Calculated properties

Formula  Case  Theory  Remark  Energy change from the stoichiometric interface (relative to N2 at 0 K, uncorrected) [eV per N removed]
a shorted capacitor of wurtzite Al0.67Sc0.33N (0001) between W(110) electrodes  8 cation planes thick, ordered alloy with zigzag chains of the rarer cation, bcc W strained to fit the film, abrupt single-domain model, with 1/3 N removed for each outermost cation at its top interface, polarized away from the top interface  LDA on r2SCAN+rVV10 geometries  not checked against measurements; includes any change in the interface's reconstruction  2.29